First-principles data

Hf2NbAu intermetallic (space group P4/mmm); r2SCAN; near-Fermi-level density of states (DOS, window half-width ≈ 0.2 eV): 0.883 states/eV per atom; avg. Fermi velocity vF: 4.452 10⁵ m/s
In7PAs6 (space group R3m), at 4 GPa; HISS+SOC; cell volume per atom: 26.0 Å3/atom
CuTl2PS2 (space group I-4m2); PET-OMat-S (machine-learned potential); G_VRH: 22.38 GPa; VRH Young's modulus: 58.80 GPa; single-crystal elastic constant C11: 92.23 GPa; single-crystal elastic constant C12: 26.00 GPa; single-crystal elastic constant C13: 43.36 GPa; single-crystal elastic constant C33: 64.88 GPa
iron cobalt platinum nitride (FeCo2PtN) (space group P4/mmm); rVV10; formation enthalpy: -0.08 eV per atom
Pt3Cu2 (space group R-3m), at 8 GPa; MEAM (force field); cell volume per atom: 13.6 Å3/atom
RhCu2 intermetallic (space group Immm); PBEsol; near-Fermi-level density of states (DOS, window half-width ≈ 0.2 eV): 1.067 states/eV per atom; avg. Fermi velocity vF: 3.063 10⁵ m/s; ħω_p (directional average): 5.579 eV; directionally averaged resistivity–mean free path product: 7.313 10⁻¹⁶ Ω m²
rhombohedral Bi2Te3 (space group R-3m), at 6 GPa; r²SCAN+D3(BJ) (remark: without LO-TO splitting); ω_max(Γ): 159 cm^-1 [experiment: Bi2Te3 (R-3m) at ambient pressure: highest zone-centre phonon 134 cm⁻¹ (single crystal, 298 K, A1g Raman mode, bulk, Raman spectroscopy)]
TaVSiC3 (space group P3m1); PBEsol; lowest zone-centre optic mode frequency (negative when imaginary): 88.18 cm^-1
ordered Mg0.5Zn0.5O (space group P3m1); r2SCAN; E − E(P-6m2): -6.22 meV/atom
TaSi3C4 (space group R3m); r2SCAN; lowest zone-centre optic mode frequency (negative when imaginary): 54.59 cm^-1
Co2AgSn4 (space group R-3m); PBEsol; near-Fermi-level density of states (DOS, window half-width ≈ 0.2 eV): 0.533 states/eV per atom; G_VRH: 44.99 GPa; VRH Young's modulus: 117.9 GPa; single-crystal elastic constant C11: 155.6 GPa; single-crystal elastic constant C12: 80.74 GPa; single-crystal elastic constant C13: 71.06 GPa
magnesium tin nitride (MgSnN2) (space group P3m1); r2SCAN; cell volume per atom: 14.0 Å3/atom